A Zn atom (bonded to 4 O at 1.92 to 2.01 Å) in low-density amorphous structure of InGaZnO4 at 5.24 grams per cubic centimetre (sample 8, generated by quenching, no defect introduced) was studied in r2SCAN with semicore states (remark: such values missed their lab check; a learned potential made the glass), where its ⁶⁷Zn C_Q equals 18.9 MHz.